Calculated properties

Ru(0001) surface with a 1/4 ML p(2×2) oxygen adlayer in hcp hollow sites, surface Ru atom (bonded to 9 Ru, and to Br of the adsorbate; 1.2 Å below the adsorbate-free surface's top heavy atom; one of 3 alike) beside intact adsorbed SiBr4, coverage 0.99 per nm² | RPBE ΔSCF on r2SCAN+rVV10 geometries (remark: its lab check passed, but had no case like this; at best metastable, as a reacted form is lower) | core-level Ru 3d5/2 binding energy (from the Fermi level, calibrated to one measured line) 279.63 eV | core-level Ru 3d5/2 binding-energy shift (relative to the substrate's own line) -0.37 eV